Sc3CoIr2 in P-3m1; DFT-r2SCAN; net magnetic moment μ 0.00 Bohr magnetons per atom